Computed values

At the r2SCAN+rVV10 on rev-vdW-DF2 geometries level, an ordered monolayer of the phosphonic acid C11H23O3P (R-PO(OH)2 → RPO3H* + ½ H2, R = undec-10-enyl) on unfunctionalized RuAl(110) (remark: this kind of calculation missed its lab check; r2SCAN+rVV10's magnetism here may be an artefact) shows a most favorable packing density by energy per molecule (3.19 or 3.99) of 3.19 molecules/nm².

At the BEEF-vdW on rev-vdW-DF2 geometries level, an ordered monolayer of the carboxylic acid C12H25NO2 (R-COOH → RCOO* + H*, R = 11-aminoundecyl, H* on a surface anion) on clean TiO₂ anatase (101) (remark: this kind of calculation missed its lab check) shows a grafting density giving the lowest per-molecule energy (of 2.58, 3.45 and 5.17) of 3.45 molecules/nm².

At the optB88-vdW on rev-vdW-DF2 geometries level, an ordered monolayer of the thiol C4H10S (R-SH → RS* + ½ H2, R = butyl) on bare TiC(100) (remark: this kind of calculation missed its lab check) shows a grafting density giving the lowest per-molecule energy (of 3.57, 4.29 and 5.36) of 3.57 molecules/nm².

At the rev-vdW-DF2 level, an ordered monolayer of the alkyne C6H10 (C-H* + R-C≡CH → C-CH=CHR*, R = butyl) on diamond(111) surface whose top C atoms each carry one H (remark: this kind of calculation missed its lab check) shows a grafting density giving the lowest per-molecule energy (of 3.65, 4.56 and 5.21) of 4.56 molecules/nm².

According to rev-vdW-DF2, an ordered monolayer of the phosphonic acid C11H26NO3P (R-PO(OH)2 → RPO3H* + ½ H2, R = 11-aminoundecyl) on (111) face of bare platinum (remark: this kind of calculation missed its lab check; at one density or more, includes a rearrangement of the surface) has a grafting density giving the lowest per-molecule energy (of 3.75, 4.28 and 5) of 3.75 molecules/nm².

At the BEEF-vdW on rev-vdW-DF2 geometries level, an ordered monolayer of the alkene C10H20 (Si-H* + R-CH=CH2 → Si-CH2CH2R*, R = octyl) on H/Si(110) (1 ML, on-top sites) (remark: this kind of calculation missed its lab check) shows a most favorable packing density by energy per molecule (3.19 or 4.79) of 3.19 molecules/nm².

According to rev-vdW-DF2, an ordered monolayer of the carboxylic acid C12H25NO2 (R-COOH → RCOO* + H*, R = 11-aminoundecyl, H* on a surface anion) on clean (001) surface of monoclinic WO₃ (remark: this kind of calculation missed its lab check; at one density or more, protons moved, so the layer isn't quite the equation's product) has a most favorable packing density by energy per molecule (1.84 or 3.69) of 3.69 molecules/nm².

According to optB88-vdW on rev-vdW-DF2 geometries, an ordered monolayer of the amine C4H11N (R-NH2 → RNH2*, R = butyl) on bare Al(111) (remark: this kind of calculation missed its lab check) has a grafting density giving the lowest per-molecule energy (of 3.63, 4.15 and 4.84) of 3.63 molecules/nm².

At the BEEF-vdW on rev-vdW-DF2 geometries level, an ordered monolayer of the thiol C6H5F9S (R-SH → RS* + ½ H2, R = 1H,1H,2H,2H-perfluorohexyl) on (100) face of bare copper (remark: this kind of calculation missed its lab check; without the metal adatoms that real thiolates bind) shows a grafting density giving the lowest per-molecule energy (of 2.25, 2.63 and 3.16) of 2.63 molecules/nm².

According to optB88-vdW on rev-vdW-DF2 geometries, an ordered monolayer of the thiol C18H38S (R-SH → RS* + ½ H2, R = octadecyl) on bare NiAl(110) (remark: this kind of calculation missed its lab check) has a most favorable packing density by energy per molecule (3.46 or 4.33) of 3.46 molecules/nm².

At the rev-vdW-DF2 level, an ordered monolayer of the amine C12H27N (R-NH2 → RNH2*, R = dodecyl) on unfunctionalized RuO₂(110) (remark: this kind of calculation missed its lab check; r2SCAN+rVV10's magnetism here may be an artefact; at one density or more, not every molecule is bonded to the surface; at one density or more, without spin, though the layer may be magnetic) shows a grafting density giving the lowest per-molecule energy (of 2.55, 3.4 and 5.1) of 2.55 molecules/nm².

At the rev-vdW-DF2 level, an ordered monolayer of the phosphonic acid C12H27O3P (R-PO(OH)2 → RPO3H* + H*, R = dodecyl, H* on a surface anion) on bare tetragonal SrTiO3(001), SrO-ended (remark: this kind of calculation missed its lab check; at one density or more, protons moved, so the layer isn't quite the equation's product; at one density or more, includes a rearrangement of the surface) shows a grafting density giving the lowest per-molecule energy (of 2.2, 3.3 and 4.95) of 2.20 molecules/nm².

At the BEEF-vdW on rev-vdW-DF2 geometries level, an ordered monolayer of the phosphonic acid C6H7O3P (R-PO(OH)2 → RPO3H* + ½ H2, R = phenyl) on (111) face of bare nickel (remark: this kind of calculation missed its lab check) shows a grafting density giving the lowest per-molecule energy (of 3.21, 3.85 and 4.81) of 3.85 molecules/nm².

At the optB88-vdW on rev-vdW-DF2 geometries level, an ordered monolayer of the amine C18H39N (R-NH2 → RNH2*, R = octadecyl) on (0001) face of bare titanium (remark: this kind of calculation missed its lab check; r2SCAN+rVV10's magnetism here may be an artefact; at one density or more, without spin, though the layer may be magnetic) shows a grafting density giving the lowest per-molecule energy (of 3.85, 4.49 and 5.39) of 3.85 molecules/nm².

At the BEEF-vdW on rev-vdW-DF2 geometries level, an ordered monolayer of the thiol C4H10S (R-SH → RS* + ½ H2, R = butyl) on (0001) face of bare rhenium (remark: this kind of calculation missed its lab check) shows a grafting density giving the lowest per-molecule energy (of 3.81, 4.36 and 5.08) of 3.81 molecules/nm².

According to rev-vdW-DF2, an ordered monolayer of the alkyne C20H38 (R-C≡CH → RCC* + ½ H2, R = octadecyl) on (111) face of bare iridium (remark: this kind of calculation missed its lab check) has a grafting density giving the lowest per-molecule energy (of 3.93, 4.49 and 5.24) of 3.93 molecules/nm².

At the optB88-vdW on rev-vdW-DF2 geometries level, an ordered monolayer of the phosphonic acid C18H39O3P (R-PO(OH)2 → RPO3H* + ½ H2, R = octadecyl) on bare WC(0001), ending in W (remark: this kind of calculation missed its lab check) shows a grafting density giving the lowest per-molecule energy (of 3.42, 3.9 and 4.55) of 4.55 molecules/nm².

According to optB88-vdW on rev-vdW-DF2 geometries, an ordered monolayer of the alkyne C8H6 (Ge-H* + R-C≡CH → Ge-CH=CHR*, R = phenyl) on Ge(111), with one H on each top Ge atom (remark: this kind of calculation missed its lab check) has a most favorable packing density by energy per molecule (3.61 or 4.81) of 4.81 molecules/nm².

At the optB88-vdW on rev-vdW-DF2 geometries level, an ordered monolayer of the phosphonic acid C6H6F9O3P (R-PO(OH)2 → RPO3H* + ½ H2, R = 1H,1H,2H,2H-perfluorohexyl) on bare Ru(0001) (remark: this kind of calculation missed its lab check) shows a grafting density giving the lowest per-molecule energy (of 2.27, 2.65 and 3.17) of 3.17 molecules/nm².

At the rev-vdW-DF2 level, an ordered monolayer of the thiol C11H24OS (R-SH → RS* + H*, R = 11-hydroxyundecyl, H* on a surface anion) on unpassivated (110) face of rutile-structured SnO₂ (remark: this kind of calculation missed its lab check; sensitive to the slab's thickness) shows a grafting density giving the lowest per-molecule energy (of 2.33, 3.11 and 4.66) of 2.33 molecules/nm².

According to BEEF-vdW on rev-vdW-DF2 geometries, an ordered monolayer of the amine C18H39N (R-NH2 → RNH2*, R = octadecyl) on unfunctionalized GaN(101̄0) (remark: this kind of calculation missed its lab check; at one density or more, protons moved, so the layer isn't quite the equation's product) has a grafting density giving the lowest per-molecule energy (of 2.43, 3.04 and 4.06) of 3.04 molecules/nm².

According to r2SCAN+rVV10 on rev-vdW-DF2 geometries, an ordered monolayer of the carboxylic acid C8H8O2 (R-COOH → RCOO* + ½ H2, R = benzyl) on bare Au(111) (remark: this kind of calculation missed its lab check; without the herringbone reconstruction) has a grafting density giving the lowest per-molecule energy (of 3.43, 3.92 and 4.58) of 3.43 molecules/nm².

According to r2SCAN+rVV10 on rev-vdW-DF2 geometries, an ordered monolayer of the silanetriol C6H7F9O3Si (O-H* + R-Si(OH)3 → O-Si(OH)2R* + H2O, R = 1H,1H,2H,2H-perfluorohexyl) on OH-terminated 4H-SiC(0001), one OH per outermost Si atom (remark: this kind of calculation missed its lab check; on the hexagonally stacked one of this polytype's two terraces; the silanes aren't cross-linked) has a grafting density giving the lowest per-molecule energy (of 2.44, 3.05 and 3.49) of 2.44 molecules/nm².

At the optB88-vdW on rev-vdW-DF2 geometries level, an ordered monolayer of the phosphonic acid C12H24F3O3P (R-PO(OH)2 → RPO3H* + ½ H2, R = 12,12,12-trifluorododecyl) on unfunctionalized TiN(100) (remark: this kind of calculation missed its lab check) shows a grafting density giving the lowest per-molecule energy (of 3.2, 3.74 and 4.48) of 4.48 molecules/nm².

At the r2SCAN+rVV10 on rev-vdW-DF2 geometries level, an ordered monolayer of the alcohol C12H26O (R-OH → RO* + H*, R = dodecyl, H* on a surface anion) on bare MgO(100) (remark: this kind of calculation missed its lab check; at one density or more, protons moved, so the layer isn't quite the equation's product) shows a grafting density giving the lowest per-molecule energy (of 3.25, 3.79 and 4.55) of 4.55 molecules/nm².

According to optB88-vdW on rev-vdW-DF2 geometries, an ordered monolayer of the carboxylic acid C7H5F9O2 (R-COOH → RCOO* + ½ H2, R = 1H,1H,2H,2H-perfluorohexyl) on (111) face of bare rhodium (remark: this kind of calculation missed its lab check) has a grafting density giving the lowest per-molecule energy (of 2.3, 2.68 and 3.22) of 3.22 molecules/nm².

According to rev-vdW-DF2, an ordered monolayer of the amine C12H27N (R-NH2 → RNH2*, R = dodecyl) on bare Pd(111) (remark: this kind of calculation missed its lab check; r2SCAN+rVV10's magnetism here may be an artefact) has a grafting density giving the lowest per-molecule energy (of 3.81, 4.36 and 5.09) of 3.81 molecules/nm².

At the BEEF-vdW on rev-vdW-DF2 geometries level, an ordered monolayer of the sulfonic acid C6H6O3S (R-SO3H → RSO3* + H*, R = phenyl, H* on a surface anion) on clean (001) surface of monoclinic ZrO₂ (remark: this kind of calculation missed its lab check; at one density or more, includes a rearrangement of the surface) shows a most favorable packing density by energy per molecule (2.48 or 3.73) of 2.48 molecules/nm².

At the r2SCAN+rVV10 on rev-vdW-DF2 geometries level, an ordered monolayer of the amine C8H19N (R-NH2 → RNH2*, R = octyl) on bare θ-TaN(0001), Ta termination (remark: this kind of calculation missed its lab check) shows a grafting density giving the lowest per-molecule energy (of 3.84, 4.48 and 5.38) of 3.84 molecules/nm².

At the optB88-vdW on rev-vdW-DF2 geometries level, an ordered monolayer of the thiol C4H10S (R-SH → RS* + ½ H2, R = butyl) on bare tetragonal W2N(001), of the β-Mo2N type (remark: this kind of calculation missed its lab check) shows a most favorable packing density by energy per molecule (3.64 or 5.46) of 5.46 molecules/nm².

According to r2SCAN+rVV10 on rev-vdW-DF2 geometries, an ordered monolayer of the phosphonic acid C8H19O3P (R-PO(OH)2 → RPO3H* + ½ H2, R = octyl) on (110) face of bare niobium (remark: this kind of calculation missed its lab check) has a grafting density giving the lowest per-molecule energy (of 3.72, 4.34 and 5.21) of 3.72 molecules/nm².